Computed values

According to DFT-HSE06, the AlZn2PdY4 (10-10) surface [R-3m, #166] (7.2 Å film) has a work function Φ of 3.22 eV.